Computed values

H-capped 4H-SiC(000-1), neutral O atom on C's site, simulation cell of area 0.98 nm² / r2SCAN+rVV10 (remark: this method missed its lab check; includes a rearrangement of the surface) / segregation energy from the fifth atomic layer to the third atomic layer (negative if favourable): 0.11 eV
Ta(NMe2)5 adsorbed on fluorinated monoclinic HfO2(-111), with 18.3 F per nm², adsorbed as the whole molecule, 0.76 per square nanometre / r2SCAN+rVV10 in VASP (remark: not checked against measurements; the surface is metastable, as it has a lower form; a bond of the surface opens) / energy of adsorption, negative when adsorption is favorable: -1.94 eV
zinc-blende SiGe in #216, substitutional Cu impurity at the Si site, ordered phase of the alloy, minimum-energy defect configuration at each q / r2SCAN (remark: not checked against measurements) / minimum eigenvalue of the elastic dipole tensor P(q = -2), electron chemical potential at the VBM (positive for a defect that expands the host): -4.7 eV / middle of the three eigenvalues of the elastic dipole P, charge state q = -2, Fermi level pinned at the VBM, P > 0 for expansion: 1.4 eV / largest eigenvalue of the defect force-dipole tensor at charge -2, with the Fermi level at the valence band edge (positive when the defect expands the lattice): 1.4 eV
ZnInGaO4 in R3m, Sb on Ga's site, ordered model, neutral, averaged over directions / PBEsol (partly with r2SCAN force constants) + T-matrix and Boltzmann transport (remark: the same calculation in r2SCAN missed its lab check; the real, disordered material conducts heat much less well) / n_defect for a 10% reduction in κ_L at 300 K: 1.3e+19 per cm³ / n_defect for a 50% reduction in κ_L at 300 K: 3.4e+20 per cm³
gas-phase reaction SiH2F2 → SiHF2 + H / PBE0-D3(BJ) / R(Si-H_LG) in the reactant, LG = leaving group: 1.473 Å / total bond order to the leaving ligand (Wiberg-Mayer analysis): 0.90 / inverse compliance constant of the breaking bond: 299 N/m / total Bader charge of the departing ligand in the reactant complex: -0.67 e / bond snapping energy (electronic, unrelaxed fragments): 400 kJ/mol
Si(111) with one Cl on each top Si atom, etch step (*Si)3SiCl + HF(g) → (*Si)2SiClF + *SiH (HF breaking the Si-Si back bond), cell area 1.15 nm² / RPBE//r2SCAN+rVV10 (remark: not checked against measurements) / adsorption energy of the reactant in the initial state, negative when bound: 0.01 eV
S-substitutional Br in freestanding ML 1T-PtS2 / rev-vdW-DF2 (remark: a lower bound, as the guest's own compounds aren't counted; not checked against measurements) / neutral defect formation energy under Pt-rich conditions, with μ_Br referenced to solid Br: 0.49 eV / neutral defect formation energy under S-rich conditions, with μ_Br referenced to solid Br: 0.98 eV
Rh(C2H4)2(acac) adsorbed on Rh(111), acac: acetylacetonate / rev-vdW-DF2 / nearest-neighbour distance from adsorbate Rh to surface Rh: 2.96 Å / d_min(C–Rh), adsorbate C to surface Rh: 2.15 Å / d_min(O–Rh), adsorbate O to surface Rh: 2.10 Å / d_max(Rh-C) within the adsorbate: 2.15 Å / maximum C–C bond distance in the adsorbate: 1.52 Å / d_max(Rh-O) within the adsorbate: 2.11 Å
amorphous In-Zn oxide (In:Zn = 1:3), Zn atom (neighbours O at 1.97, 2.02 and 2.07 Å; H at 1.61 Å; nearest metal Zn at 2.90 Å; 1.61 Å from the defect) at interstitial H (charge -1; as H on metal; nearest metals Zn at 1.6 Å, Zn at 1.9 Å, In at 2.9 Å, Zn at 3.0 Å and Zn at 3.0 Å) / r2SCAN (remark: not checked against measurements; a learned potential made the glass; usually not the lowest form at this charge; without the cell's charged background, about 0.2 eV higher per unit of positive charge; with the core hole its sign may differ) / Zn 1s binding energy shift in the initial-state approximation, relative to the Zn mean in the pristine film: 0.72 eV / initial-state ΔBE(Zn 1s) vs. the same atom without the defect: 0.26 eV
Ru/TiN/Ru junction in which hcp Ru(0001) electrodes sandwich 11 atomic planes of rock-salt TiN(111) with N termination, written from the bottom layer up, lattice-matched with 9:7:9 surface cells, strains up to 1.6%, close-packed rows misoriented by 19° at the lower interface and 19° at the upper / LAK + Landauer transport (remark: the same calculation in r2SCAN missed its lab check on sharp joins of pure metals; an idealized interface) / specific resistance (resistance × area): 2.30 fΩ m² / R̄: 79.8 % / Landauer conductance per unit cross-sectional area: 0.3464 ×10¹⁵ S/m²
a-SiC:H with 42 at.% H (modeled as Si40C44H60), reaction Si-CH3 + HCl → Si-Cl + CH4 of one molecule with one Si-CH3 bond, at one 1.89 Å bond picked as typical, with the attacked Si bonded to 3 C and 1 Si, and the leaving C to 3 H and 1 Si at angles of 107°, 107° and 119° to the bond / r2SCAN+rVV10 (remark: barely checked against measurements; the glass is a bond-switching model; probably about 0.2 eV too low, to judge by coupled cluster on molecules; the highest of 2 saddles) / E(TS) − E(free molecule) − E(empty glass): 1.53 eV / activation energy E_a from the lowest-energy pre-reaction state at the bond: 2.05 eV
ZrO2 + 9.38 at.% Sr (cation basis), orthorhombic Pbca, antipolar, with 4.69% of O sites empty to balance the dopant charge, fully relaxed, single Zr29Sr3O61 SQS / HSE06 on r2SCAN+rVV10 geometries (remark: not checked against measurements) / total energy relative to the ferroelectric orthorhombic phase (Pca21): -19.5 meV per formula unit
non-crystalline SiO2 with 4.1 surface OH groups per square nanometer, reaction [C2H3O2]* + Ru(tmm)(CO)3 → [C2H3O2]Ru(tmm)(CO)2* + CO (Ru(tmm)(CO)3 = tricarbonyl(trimethylenemethane)ruthenium) at a full inhibitor layer of acetic acid (bound by AcOH + OH* → C2H3O2* + H2O; 3.4 per nm²), supercell area of 1.45 nm² / r2SCAN+rVV10 (remark: an unconfirmed saddle; one patch of a glass that a learned potential made; the slab has a lower form) / interatomic distance between the reacting ruthenium and oxygen atoms at the transition state: 2.63 Å / interatomic distance between the reacting ruthenium and carbon atoms at the transition state: 2.78 Å
BN in #216, Mo at an interstitial site / DD-RSH-CAM / d_min(Mo–N), q = +4: 1.77 Å / d_min(Mo–N), q = +3: 1.82 Å / d_min(Mo–N), q = +2: 1.85 Å / d_min(Mo–B), q = +1: 1.87 Å / d_min(Mo–B), q = 0: 1.87 Å / d_min(Mo–B), q = -2: 1.86 Å
pristine (100) face of TiN, ordered monolayer of the carboxylic acid C13H10O2 (R-COOH → RCOO* + ½ H2, R = biphenyl-4-yl), coverage 3.74 molecules nm⁻², 1 per surface cell / optB88-vdW on rev-vdW-DF2 geometries (remark: this kind of calculation missed its lab check; such changes were mostly too negative; noisy by about 0.05 eV) / WF shift vs. uncoated substrate: -0.13 eV
initially bare GaAs(110), after adsorbing 2.2 HF per nm², 1.35 nm² cell / r2SCAN+rVV10 (remark: this method missed its lab check on level shifts) / change in the vacuum level from the unmodified surface, with potentials aligned deep in the slab: 0.57 eV
Al3Sc in #221, freestanding 4.95-nm-thick (111)-oriented thin film, [1-21] transport, 21 ML slab, 300 K / PBEsol on rescaled r2SCAN geometries (remark: not checked against measurements) / Sharvin conductance per width G_Sh/W at a Fermi-level offset of -0.2 eV: 27.7 G₀/nm / Sharvin conductance per width G_Sh/W at a Fermi-level offset of -0.1 eV: 26.4 G₀/nm / Sharvin conductance per width G_Sh/W at a Fermi-level offset of +0.1 eV: 24.4 G₀/nm / Sharvin conductance per width G_Sh/W at a Fermi-level offset of +0.2 eV: 24.3 G₀/nm
gaseous Hf(OiPr)⁺, singlet, cation of: isopropoxohafnium / PBE0-D3(BJ)//ωB97X-D3(BJ) / ΔE_elec(triplet − singlet): 0.36 eV
wurtzite CdSe, Mg at an interstitial site / r2SCAN+rVV10 / Q_Bader(Mg), q = +2: 1.68 e
unsupported 8-cation-layer ZrO2 (100) slab cleaved from the tetragonal P42/nmc phase, orientation given for a 3.6 × 3.6 × 5.2 Å bulk cell, uncapped film at its equilibrium in-plane lattice constants, areas referred to the as-cut film / r2SCAN+rVV10 (remark: not checked against measurements; the film left that phase as it relaxed, and what it became depends on the search) / average cation Bader charge in cation layer 1 from the surface (averaged over both surfaces): 2.62 e / average cation Bader charge in cation layer 2 from the surface (averaged over both surfaces): 2.64 e / average cation Bader charge in cation layer 3 from the surface (averaged over both surfaces): 2.66 e / average cation Bader charge in cation layer 4 from the surface (averaged over both surfaces): 2.66 e
nickel at the Σ5 (310)[001] symmetric tilt grain boundary in fcc copper, one Cu atom replaced by solute per 0.81 nm² of GB, 3.3 Å from the boundary plane / r2SCAN (remark: this method missed its lab check) / energy change on moving the solute from a substitutional site in bulk Cu to the segregation site: 0.00 eV
gas-phase reaction ZrCl3(OiPr) → ZrCl3 + OiPr / r2SCAN-D4//PBE0-D3(BJ) (remark: not checked against measurements) / BDE_298: 478.9 kJ/mol
gas-phase reaction HfI4 + Si(NH2)3 → HfI3 + SiI(NH2)3, second reactant: a molecular model of a K centre, which is a threefold Si with an unpaired electron; surface modeled: silicon nitride / transition-state theory with Eckart tunneling on PW6B95-D3(BJ)//ωB97X-D3(BJ) (remark: not checked against measurements; in ωB97M-V at 300 °C it's limited by collisions, so only an upper bound; the pair has a much lower bound form, so the molecule may stay on the site instead; another of the model's groups binds in the highest saddle, which may lie too low; overstated, as the saddle lies below the reactants; the pair may be trapped as a complex; strong spin-orbit coupling is left out) / decadic logarithm of the reaction rate constant in cm³ per molecule per second at 100 °C in the high-pressure limit: -11.0 / decadic logarithm of the reaction rate constant in cm³ per molecule per second at 200 °C in the high-pressure limit: -10.5 / decadic logarithm of the reaction rate constant in cm³ per molecule per second at 300 °C in the high-pressure limit: -10.2 / decadic logarithm of the reaction rate constant in cm³ per molecule per second at 400 °C in the high-pressure limit: -10.0
amorphous WO3 with 4.1 OH/nm² (model of the native oxide on W), reaction O-H* + HfCl4 → O-HfCl3* + HCl at a full inhibitor layer of (dimethylamino)trimethylsilane (bound by SiMe3(NMe2) + H* → SiC3H9* + C2H7N; 2.7 per nm²), supercell area of 1.46 nm² / optB88-vdW//r2SCAN+rVV10 (remark: not checked against measurements; one patch of a glass that a learned potential made) / reaction energy between isolated reactants and isolated products: 1.12 eV